Computed values

Q: What does DFT (PBE) give for GaAl2N3 in P63mc (remark: doubtful: it includes the strain energy of another functional's geometry)?
A: The total energy with respect to the P3m1 configuration with 33% unlike-atom pairs is 0.070 meV per atom.

Q: What does PET-OMAD-S (machine-learned potential) give for Ga3PAs2 in P63mc?
A: The total energy with respect to the P3m1 configuration with 33% unlike-atom pairs is -0.149 meV per atom.

Task: estimate the AM05 result for Mg1 O3 Zn2 in P3m1, trigonal (ordered, space group P3m1, 17% unlike pairs) (remark: doubtful: it includes the strain energy of another functional's geometry).
Answer: total energy with respect to the P3m1 configuration with 33% unlike-atom pairs 2.887 meV per atom

Q: What does PET-MAD-S 1.6 (machine-learned potential) give for CuPt-ordered Ga₂PAs in R3m, rhombohedral?
A: The total energy with respect to the P3m1 configuration with 33% unlike-atom pairs is 0.854 meV per atom.

Q: What does PBE+D3(BJ) give for Al1 Ga1 In1 P3 in P3m1, trigonal (ordered, space group P3m1, 17% unlike pairs) (remark: doubtful: it includes the strain energy of another functional's geometry)?
A: The total energy with respect to the P3m1 configuration with 33% unlike-atom pairs is -0.461 meV per atom.

Q: What does DFT (PBEsol) give for MgZnO2 in P3m1 (P3m1 order with 17% unlike pairs)?
A: The total energy with respect to the P3m1 configuration with 33% unlike-atom pairs is 2.130 meV per atom.

Q: What does PET-MAD-S 1.6+D3(BJ) (machine-learned potential) give for Al1 Ga2 P3 in P3m1, trigonal (ordered, space group P3m1, 17% unlike pairs)?
A: The total energy with respect to the P3m1 configuration with 33% unlike-atom pairs is -0.315 meV per atom.

Q: What does DFT (PBEsol) give for Cd3 Se1 Te2 in P3m1, trigonal (ordered, space group P3m1, 17% unlike pairs)?
A: The total energy with respect to the P3m1 configuration with 33% unlike-atom pairs is -1.132 meV per atom.

Task: estimate the Stillinger-Weber (force field) result for CdHgS2 in P3m1 (P3m1 order with 50% unlike pairs).
Answer: total energy with respect to the P3m1 configuration with 33% unlike-atom pairs 0.000 meV per atom

Q: What does DFT (PBEsol) give for Cd2 Mg1 Se3 in P3m1, trigonal (ordered, space group P3m1, 17% unlike pairs) (remark: doubtful: it includes the strain energy of another functional's geometry)?
A: The total energy with respect to the P3m1 configuration with 33% unlike-atom pairs is -1.505 meV per atom.

Task: estimate the DFT (PBE) result for C1 Nb1 Ta1 in P3m1, trigonal (ordered, space group P3m1, 50% unlike pairs) (remark: doubtful: it includes the strain energy of another functional's geometry).
Answer: total energy with respect to the P3m1 configuration with 33% unlike-atom pairs -2.080 meV per atom